Simulation summary

## RbKSb2O6 (P4/mmm)
MACE-MPA-0 (machine-learned potential) results
energy of formation: -1.61 eV/atom

## HgFeAl4O8 (F-43m)
GGA-PBE results
remark: doubtful: it includes the strain energy of another functional's geometry
energy of formation: -2.41 eV/atom

## Bi3V3N8 (Pm)
SevenNet-0 (machine-learned potential) results
remark: doubtful: it relaxed to a cell whose proportions differ from the given one's by over 8%
energy of formation: -0.07 eV/atom

## ZnSnN2 (Ima2)
revPBE+D3(BJ) results
remark: doubtful: it includes the strain energy of another functional's geometry
energy of formation: 0.54 eV/atom

## HfWTi2O8 (Pm)
vdW-DF-C09 results
energy of formation: -3.10 eV/atom

## Ti2Ni2GaP (R3m)
DFT-LDA results
energy of formation: -0.80 eV/atom

## Ti2V2GeSi (P4mm)
GGA-PBEsol results
energy of formation: -0.68 eV/atom

## CrZnSSe (Cm)
GGA-PBE results
remark: not the ground state
energy of formation: -0.47 eV/atom

## Ca3Zr2O7 (I4/mmm)
SevenNet-l3i5 (machine-learned potential) results
energy of formation: -3.04 eV/atom

## NbSe2F (Amm2)
GGA-PBEsol results
energy of formation: -1.10 eV/atom

## CoNi3Ge2Si2 (Pmm2)
PET-OMat-S (machine-learned potential) results
remark: doubtful
energy of formation: -0.30 eV/atom

## W2MoSi6 (C222)
PET-OMAD-S+D3(BJ) (machine-learned potential) results
energy of formation: -0.57 eV/atom

## In2BAlN4 (P3m1)
DFT-LDA results
remark: doubtful: it includes the strain energy of another functional's geometry
energy of formation: -0.48 eV/atom

## Pb3Nb2SnO9 (Pm)
r²SCAN results
energy of formation: -2.09 eV/atom

## PdIr3Ge2Si2 (Pm)
SevenNet-l3i5 (machine-learned potential) results
energy of formation: -0.53 eV/atom

## WVS2Te2 (P3m1)
PBE+D3(BJ) results
energy of formation: -0.53 eV/atom

## Au2AgBi (P-6m2)
GGA-PBE results
remark: doubtful: it includes the strain energy of another functional's geometry
energy of formation: 0.06 eV/atom

## BaLuAl4Ge4 (P2/m)
r²SCAN results
remark: doubtful: it includes the strain energy of another functional's geometry
energy of formation: -0.40 eV/atom

## CuGaSiO4 (Cc)
GGA-PBEsol results
remark: doubtful: it includes the strain energy of another functional's geometry
energy of formation: -1.84 eV/atom

## ScAlSi2O7 (C2)
DFT-LDA results
remark: doubtful: it includes the strain energy of another functional's geometry
energy of formation: -3.42 eV/atom

## Ga2TeS (R-3m)
DFT-LDA results
remark: doubtful: it includes the strain energy of another functional's geometry
energy of formation: -0.34 eV/atom

## Ga8As5Sb3 (Cm)
PET-OMAD-S (machine-learned potential) results
energy of formation: -0.22 eV/atom

## Pb2ZrTiO6 (Pmm2)
DFT-LDA results
remark: doubtful: it includes the strain energy of another functional's geometry
energy of formation: -2.74 eV/atom

## Pd2Ni2SnSi3 (Pm)
GGA-PBEsol results
energy of formation: -0.45 eV/atom

## Si6C5Ge (P3m1)
SevenNet-0 (machine-learned potential) results
remark: doubtful: it includes the strain energy of another functional's geometry
energy of formation: -0.07 eV/atom

## Cs3KAg2Sb2 (Pm)
GGA-PBE results
energy of formation: -0.40 eV/atom

## BaCaFeH6 (F-43m)
GGA-PBEsol results
energy of formation: -0.51 eV/atom

## Sc2InGaO6 (R-3), R-3 order with 0% unlike pairs
GGA-PBEsol results
energy of formation: -2.69 eV/atom

## Ti4AlInN2 (P-6m2)
DFT-LDA results
energy of formation: -1.43 eV/atom

## Cs2Au2Br5F (Fmm2)
GGA-PBE results
energy of formation: -1.11 eV/atom

## TaTiRu2Co2 (Imm2)
GGA-PBEsol results
energy of formation: -0.21 eV/atom

## Pb2CdWO6 (Imm2)
r²SCAN results
energy of formation: -1.73 eV/atom